InZn2Pd2Ti (P-3m1)
functional: r2SCAN
single-crystal elastic constant C11: 212 GPa
single-crystal elastic constant C12: 117 GPa
single-crystal elastic constant C13: 75.7 GPa
single-crystal elastic constant C33: 143 GPa
single-crystal elastic constant C44: 24.9 GPa
single-crystal elastic constant C14: 34.2 GPa

La2InBi (Cmcm)
functional: r²SCAN+rVV10
single-crystal elastic constant C44: 16.9 GPa
single-crystal elastic constant C55: 55.4 GPa
single-crystal elastic constant C66: 18.1 GPa

Au4Ga2Sn5 (C2/m)
functional: r2SCAN
single-crystal elastic constant C44: 18.5 GPa
single-crystal elastic constant C55: 20.8 GPa
single-crystal elastic constant C66: 23.6 GPa
single-crystal elastic constant C15: 2.7 GPa
single-crystal elastic constant C25: -3.9 GPa
single-crystal elastic constant C35: 2.6 GPa

epsilon-FeO2H (Pmn2_1)
functional: r²SCAN+U
single-crystal elastic constant C11: 302 GPa
single-crystal elastic constant C12: 80.0 GPa
single-crystal elastic constant C13: 91.6 GPa
single-crystal elastic constant C22: 226 GPa
single-crystal elastic constant C23: 82.6 GPa
single-crystal elastic constant C33: 281 GPa

NbZr2ScC4 (P2/m)
functional: r2SCAN
single-crystal elastic constant C11: 468 GPa
single-crystal elastic constant C12: 116 GPa
single-crystal elastic constant C13: 123 GPa
single-crystal elastic constant C22: 460 GPa
single-crystal elastic constant C23: 122 GPa
single-crystal elastic constant C33: 452 GPa

In5PdSc (P4/mmm)
functional: r2SCAN
single-crystal elastic constant C11: 119 GPa
single-crystal elastic constant C12: 39.9 GPa
single-crystal elastic constant C13: 56.6 GPa
single-crystal elastic constant C33: 119 GPa
single-crystal elastic constant C44: 20.6 GPa
single-crystal elastic constant C66: 23.0 GPa

CuPd3Y3 (Imm2)
functional: r2SCAN
single-crystal elastic constant C44: 27.0 GPa
single-crystal elastic constant C55: 21.2 GPa
single-crystal elastic constant C66: 40.4 GPa

Ga3RhLa2 (Cm)
functional: r2SCAN
single-crystal elastic constant C46: 12.3 GPa

ZnSnSi2O6 (C2/c)
functional: r2SCAN
single-crystal elastic constant C44: 44.2 GPa
single-crystal elastic constant C55: 61.7 GPa
single-crystal elastic constant C66: 46.3 GPa
single-crystal elastic constant C15: 26.3 GPa
single-crystal elastic constant C25: 6.8 GPa
single-crystal elastic constant C35: 24.7 GPa

Au2CoZr6 (P-62m)
functional: r2SCAN
single-crystal elastic constant C11: 168 GPa
single-crystal elastic constant C12: 102 GPa
single-crystal elastic constant C13: 103 GPa
single-crystal elastic constant C33: 152 GPa
single-crystal elastic constant C44: 22.3 GPa

Rh5NbMg4 (P4/mmm)
functional: r2SCAN
single-crystal elastic constant C11: 194 GPa
single-crystal elastic constant C12: 101 GPa
single-crystal elastic constant C13: 99.9 GPa
single-crystal elastic constant C33: 205 GPa
single-crystal elastic constant C44: 71.2 GPa
single-crystal elastic constant C66: 85.6 GPa

Fe2Y7Se2 (Imm2)
functional: r2SCAN
single-crystal elastic constant C44: 29.7 GPa
single-crystal elastic constant C55: 44.9 GPa
single-crystal elastic constant C66: 44.5 GPa

K2(H6TeO6)(NO3)2·2H2O (P2_1/c)
functional: r2SCAN
single-crystal elastic constant C11: 28.9 GPa
single-crystal elastic constant C12: 14.7 GPa
single-crystal elastic constant C13: 18.1 GPa
single-crystal elastic constant C22: 66.9 GPa
single-crystal elastic constant C23: 17.1 GPa
single-crystal elastic constant C33: 32.9 GPa

Gd2HfO5 (C2/c)
functional: r2SCAN
single-crystal elastic constant C11: 256 GPa
single-crystal elastic constant C12: 116 GPa
single-crystal elastic constant C13: 106 GPa
single-crystal elastic constant C22: 235 GPa
single-crystal elastic constant C23: 68.4 GPa
single-crystal elastic constant C33: 197 GPa

Zn2P2S6 (R-3)
functional: r²SCAN+rVV10
single-crystal elastic constant C11: 127 GPa
single-crystal elastic constant C12: 43.9 GPa
single-crystal elastic constant C13: 7.2 GPa
single-crystal elastic constant C33: 33.8 GPa
single-crystal elastic constant C44: 7.5 GPa
single-crystal elastic constant C14: 0.0 GPa

LaGe5 (Immm)
functional: r2SCAN
single-crystal elastic constant C11: 127 GPa
single-crystal elastic constant C12: 38.6 GPa
single-crystal elastic constant C13: 55.0 GPa
single-crystal elastic constant C22: 177 GPa
single-crystal elastic constant C23: 34.3 GPa
single-crystal elastic constant C33: 112 GPa

Bi2Ti3Hf2 (C2/m)
functional: r2SCAN
single-crystal elastic constant C11: 147 GPa
single-crystal elastic constant C12: 78.0 GPa
single-crystal elastic constant C13: 60.6 GPa
single-crystal elastic constant C22: 129 GPa
single-crystal elastic constant C23: 84.7 GPa
single-crystal elastic constant C33: 151 GPa

NiCaGeSi2 (I4mm)
functional: r2SCAN
single-crystal elastic constant C11: 151 GPa
single-crystal elastic constant C12: 66.5 GPa
single-crystal elastic constant C13: 68.3 GPa
single-crystal elastic constant C33: 178 GPa
single-crystal elastic constant C44: 61.6 GPa
single-crystal elastic constant C66: 49.3 GPa

La3Ge3Si (Imm2)
functional: r2SCAN
single-crystal elastic constant C11: 130 GPa
single-crystal elastic constant C12: 62.7 GPa
single-crystal elastic constant C13: 22.3 GPa
single-crystal elastic constant C22: 124 GPa
single-crystal elastic constant C23: 39.1 GPa
single-crystal elastic constant C33: 153 GPa

Pd5Y2Ge2 (P4/mmm)
functional: r2SCAN
single-crystal elastic constant C11: 172 GPa
single-crystal elastic constant C12: 99.1 GPa
single-crystal elastic constant C13: 112 GPa
single-crystal elastic constant C33: 193 GPa
single-crystal elastic constant C44: 60.6 GPa
single-crystal elastic constant C66: 53.1 GPa

TaGa2Al (I-4m2)
functional: r2SCAN
single-crystal elastic constant C11: 271 GPa
single-crystal elastic constant C12: 116 GPa
single-crystal elastic constant C13: 60.3 GPa
single-crystal elastic constant C33: 298 GPa
single-crystal elastic constant C44: 97.7 GPa
single-crystal elastic constant C66: 139 GPa

C20H8CoN6S8 (P-1)
functional: r²SCAN+rVV10
single-crystal elastic constant C24: -0.9 GPa
single-crystal elastic constant C25: -2.7 GPa
single-crystal elastic constant C26: 0.7 GPa
single-crystal elastic constant C34: 7.2 GPa
single-crystal elastic constant C35: -2.9 GPa
single-crystal elastic constant C36: -2.2 GPa

Pt6Co2V (Fmmm)
functional: r2SCAN
single-crystal elastic constant C11: 342 GPa
single-crystal elastic constant C12: 175 GPa
single-crystal elastic constant C13: 218 GPa
single-crystal elastic constant C22: 345 GPa
single-crystal elastic constant C23: 175 GPa
single-crystal elastic constant C33: 340 GPa

W2Sr2N5 (C2/m)
functional: r2SCAN
single-crystal elastic constant C46: 13.8 GPa